Li5CrBr8 (Cmmm) by r2SCAN+U -> electron density of states mass 3.7 m_e, effective density of conduction states at 300 K 1.8e+20 per cm³, distance to the next conduction band of its spin 0.05 eV, distance to the conduction bottom of the other spin 1.61 eV, hole mass 2.9 m_e, hole density of states mass 4.5 m_e
Cs2HgBrCl3 (Immm) by r2SCAN+rVV10 -> mean electron mass 0.61 electron masses
BaSrPtAg (F-43m) by DFT-r2SCAN -> states at Fermi level with spin-orbit coupling 0.56 per eV per atom
SrN2 (I4/mmm) by DFT-r2SCAN -> quadrupole coupling size (N) 0.030 MHz, highest NQR line (N) 0.022 MHz
Y8PtSe3S4 (R-3m) by DFT-r2SCAN -> calculated band gap 0.00 eV
RbMnBi (P4/nmm) by DFT-r2SCAN -> mean field temperature 691 K, Curie Weiss temperature -1020 K, magnon bandwidth 75 meV, slowest magnon speed 4.6 km/s
Bi2S3 (R-3c) by r2SCAN shifted to the HSE06 gap + SOC -> refractive index at long wavelengths 3.71, electronic permittivity 13.8, refractive index at 589 nm 4.78, birefringence at long wavelengths 0.093, birefringence at 589 nm 0.402, onset of direct absorption at 1 per μm 1.15 eV [measured: Bi2S3 (orthorhombic, Pnma): electronic permittivity = 10.9]
ErCo(CN)6·4H2O (Cmcm) by r2SCAN+rVV10 (remark: 4f levels left out) -> gap slope with pressure 57.1 meV/GPa, calculated gap slope with log volume -2.57 eV, calculated least direct gap slope with log volume -2.99 eV, hydrostatic bulk modulus 44.9 GPa
Mg2Ga5 (C2/m) by DFT-r2SCAN -> shear modulus 14.1 GPa, Young's modulus 39.1 GPa, Poisson ratio 0.39, density 5.22 g/cm³, hydrostatic bulk modulus 57.1 GPa, universal anisotropy index 0.56
Cs8At3Br4 (C2/m) by DFT-HSE06 -> calculated band gap 0.00 eV
NbRh3Zn2 (P4/mmm) by DFT-r2SCAN -> nearest neighbours (Rh–Zn) 2.60 Å, nearest neighbours (Nb–Rh) 2.67 Å
Ba5Ru3O12 (Pnma) by r2SCAN shifted to the HSE06 gap -> calculated onset above band gap 0.13 eV, onset of direct absorption at 10 per μm 2.74 eV, direct absorption at 589 nm 0.91 per μm, efficiency of an ideal solar cell 0.5 μm thick by direct absorption 19.4 %
cryolite-type Na3MnF6 by r2SCAN+U -> elastic constant (C44) 24.6 GPa, elastic constant (C55) 22.5 GPa, elastic constant (C66) 24.0 GPa, elastic constant (C15) -2.3 GPa, elastic constant (C25) 4.7 GPa, elastic constant (C35) -5.9 GPa
La3Y2Sc (Cmmm) by DFT-r2SCAN -> nearest neighbours (La–Sc) 3.35 Å, nearest neighbours (La–Y) 3.55 Å
La2Pt3AgAs4 (P-4m2) by DFT-r2SCAN -> reflectance (450 nm) 47 %, reflectance (550 nm) 45 %, reflectance (633 nm) 42 %, reflectance (650 nm) 42 %
LiAgSc2Se4 (P2/m) by DFT-r2SCAN -> distance to the next valence band 0.01 eV
WCoNi (Imm2) by DFT-r2SCAN -> log moment slope with log volume 2.32, hydrostatic bulk modulus 261 GPa
Y8C3NS4 (R-3m) by DFT-r2SCAN -> states at the Fermi level 0.14 per eV per atom
Ce4Ga2O4S5 (P1) by DFT-r2SCAN -> nearest neighbours (Ga–S) 2.22 Å, nearest neighbours (Ce–O) 2.30 Å
TcBr3 (Pmmn) by r2SCAN+rVV10 -> distance to the next valence band of its spin 0.00 eV
Sc4Rh2CuGa (R-3m) by DFT-r2SCAN -> electrons per atom (filled shells, Ga 4s) 1.3, band centre from the Fermi level (filled shells, Ga 4s) -6.71 eV, electrons per atom (filled shells, Ga 4p) 2.7, band centre from the Fermi level (filled shells, Ga 4p) -2.46 eV
YPtGa2 (Cmcm) by DFT-r2SCAN -> mean Bader basin volume (Y) 15.0 Å³, mean Bader basin volume (Pt) 24.7 Å³, mean Bader basin volume (Ga) 16.8 Å³
Ba2AgSn (P2_1/m), Mössbauer hyperfine parameters of 119Sn by DFT-r2SCAN -> isomer shift against CaSnO3 or SnO2 (Sn) 1.96 mm/s, quadrupole splitting (Sn) 0.66 mm/s, field gradient Vzz (Sn) -7.82 ×10²¹ V/m², field gradient's asymmetry (Sn) 0.31
Co3TeO6 (R3) by r2SCAN+U -> energy above hull 7 meV/atom, density 6.15 g/cm³, formation energy with spin-orbit coupling -1.285 eV/atom
Ga2BiAs (P-4m2) by r2SCAN+rVV10 -> interband ε2 (0.5 eV) 4.3, interband ε2 (0.75 eV) 4.7, interband ε2 (1 eV) 7.5, interband ε2 (1.25 eV) 11, interband ε2 (1.5 eV) 11, interband ε2 (2 eV) 12
Ag2B2SeS3 (C2) by DFT-r2SCAN -> mean Bader charge (Ag) 0.44 e, mean Bader charge (B) 1.42 e, mean Bader charge (Se) -0.58 e, mean Bader charge (S) -1.04 e
SrPd2Sn4 (Pnma) by DFT-r2SCAN -> energy of formation -0.54 eV per atom
RuC4O4I2 (C2/c) by r2SCAN+rVV10 shifted to the HSE06 gap -> refractive index at 589 nm (at 36° from a) 1.93, refractive index at 589 nm (along b) 2.06, refractive index at 589 nm (at 33° from c) 2.19
CsCaUCl6 (P-31c) by r2SCAN+U -> energy above hull 41 meV/atom, density 3.02 g/cm³
BaYOsO6 (P312) by DFT-r2SCAN -> site moments (Os) 0.42 μB
Mn6NiRh (P4/mmm) by DFT-r2SCAN -> magnetisation 0.76 T, spin polarisation at Fermi level -66 %
NaLiLa2Ti4O12 (P1) by DFT-r2SCAN -> mean Bader charge (Na) 0.89 e, mean Bader charge (Li) 0.92 e, mean Bader charge (La) 2.16 e, mean Bader charge (Ti) 2.32 e, mean Bader charge (O) -1.29 e